Calculated properties

Y2BiO2 (I4/mmm), Mg substituting for Y, 1 in 10
functional: vdW-DF3-opt2
D(E) averaged from about 0.4 eV below to about 0.4 eV above E_F: 0.139 states/eV per atom

4Ha-TaSe₂, S_Se (site 1 of 4), substitution level 1/24
functional: optB88-vdW
D(E) averaged from about 0.4 eV below to about 0.4 eV above E_F: 0.672 states/eV per atom

NpRh₂Ge₂ (I4/mmm, No. 139)
functional: HISS
D(E) averaged from about 0.4 eV below to about 0.4 eV above E_F: 0.306 states/eV per atom
spin polarisation of the electronic states near the Fermi level: 5.00 %
largest local magnetic moment (spin contribution): 3.860 Bohr magnetons

Co₃Pt₂Pd₂Ni (P-4m2, No. 115), In_Pd, substitution level 1/8
functional: GGA-PBEsol
D(E) averaged from about 0.4 eV below to about 0.4 eV above E_F: 1.238 states/eV per atom
spin polarisation of the electronic states near the Fermi level: -60.00 %
total spin magnetic moment of the cell: 29.72 Bohr magnetons
largest local magnetic moment (spin contribution): 1.910 Bohr magnetons

In₃AlP₄ (R-3m, No. 166), V_P⁰ (next to 3 Al and 3 In), 32 atoms per supercell
functional: GGA-PBEsol
D(E) averaged from about 0.4 eV below to about 0.4 eV above E_F: 0.352 states/eV per atom

Ti3Co5B2 (P4/mbm), neutral C interstitial, 40-atom cell
functional: GGA-PBEsol
D(E) averaged from about 0.4 eV below to about 0.4 eV above E_F: 0.620 states/eV per atom

CaAuBi (Cmc2₁, No. 36), Ge_Bi, substitution level 1/8
functional: GGA-PBEsol
D(E) averaged from about 0.4 eV below to about 0.4 eV above E_F: 0.145 states/eV per atom

MnPdP (P4/nmm, No. 129), V_Mn⁰, 24 atoms per supercell
functional: GGA-PBEsol
D(E) averaged from about 0.4 eV below to about 0.4 eV above E_F: 0.592 states/eV per atom
spin polarisation of the electronic states near the Fermi level: -27.80 %
total spin magnetic moment of the cell: 11.35 Bohr magnetons
largest local magnetic moment (spin contribution): 1.679 Bohr magnetons

Cm₃CdO₄ (Pm-3m, No. 221)
functional: r2SCAN meta-GGA
remark: not the ground state; doubtful
D(E) averaged from about 0.4 eV below to about 0.4 eV above E_F: 0.443 states/eV per atom
spin polarisation of the electronic states near the Fermi level: -32.71 %

BaIrRhGa₅ (C2/m, No. 12)
functional: HSE06 hybrid DFT
D(E) averaged from about 0.4 eV below to about 0.4 eV above E_F: 0.360 states/eV per atom
ΔH_mix relative to BaIr₂Ga₅ (Immm) and BaRh₂Ga₅ (Immm): -1.252 meV atom⁻¹

La₃Pt₃P₂ (Cmcm, No. 63)
functional: GGA-PBEsol
D(E) averaged from about 0.4 eV below to about 0.4 eV above E_F: 0.512 states/eV per atom
Voigt–Reuss–Hill shear modulus: 35.63 GPa
modulus of elasticity (Hill average): 95.29 GPa
ν_H: 0.337
polycrystalline P-wave velocity: 3.795 km s⁻¹
speed of sound (shear waves, polycrystal): 1.880 km s⁻¹

Pt₆Te₇I (Cm, No. 8), small pair separation
functional: HSE06 hybrid DFT
D(E) averaged from about 0.4 eV below to about 0.4 eV above E_F: 0.265 states/eV per atom

MnRuNiAl (F-43m, No. 216), Ni_Mn⁰, 32 atoms per supercell
functional: r2SCAN+rVV10
D(E) averaged from about 0.4 eV below to about 0.4 eV above E_F: 0.483 states/eV per atom
spin polarisation of the electronic states near the Fermi level: 67.42 %
total spin magnetic moment of the cell: 31 Bohr magnetons
largest local magnetic moment (spin contribution): 3.510 Bohr magnetons

Zr₆NbMoC₈ (C2/m, No. 12), P_C (site 2 of 4), substitution level 1/24
functional: HSE06 hybrid DFT
remark: doubtful: the cells may differ in a second way, such as a distortion that only some of them made, so their differences needn't come from the stated change
D(E) averaged from about 0.4 eV below to about 0.4 eV above E_F: 0.149 states/eV per atom

V₅Ga₃ (I-4m2, No. 119), v_Ga⁰ (next to 2 Ga and 10 V), 32 atoms per supercell
functional: WC
D(E) averaged from about 0.4 eV below to about 0.4 eV above E_F: 0.855 states/eV per atom

C54-TiSi₂, Ir_Si, substitution level 1/24
functional: TM
D(E) averaged from about 0.4 eV below to about 0.4 eV above E_F: 0.430 states/eV per atom